At the r2SCAN meta-GGA level, scandium tellurate (P42/mnm, no. 136) shows a density of 4.90 g cm⁻³, an energy relative to competing phases of 11 meV per atom and an atomisation energy per atom of 5.73 eV per atom.
At the HSEsol level, CsZnAs (P63/mmc, no. 194) shows a magnetic moment per atom of 0.0 Bohr magnetons per atom.
At the r²SCAN+U level, Ca2CrO4 (Pnma) shows a density of 3.23 g cm⁻³.
At the r²SCANh level, NiGaF6 (P-1) shows a maximum local magnetic moment of 0.90 Bohr magnetons, a J_s of 0.13 T and a lowest energy among non-FM spin configurations, referenced to FM of 0.0 meV per magnetic atom.
According to r2SCAN meta-GGA, Li2NiFeO4 (P-1, no. 2) has a maximum local magnetic moment of 3.86 Bohr magnetons, a J_s of 0.00 T and a lowest energy among non-FM spin configurations, referenced to FM of -26.9 meV per magnetic atom.
According to GGA-PBE, CaRh2Si2 (I4/mmm, no. 139) has a magnetic moment per atom of 0.0 Bohr magnetons per atom.
At the PBEsol+U+V (U and V by linear response) level, TlCuF3 (I4/mcm, no. 140) (element: Cu) shows a largest magnetic moment on any atom calculated with PBEsol+U+V of 0.79 Bohr magnetons.
At the r²SCAN+rVV10 level, Mn3Rh3S8 (R-3m, no. 166) shows a computed bandgap of 0.0 eV.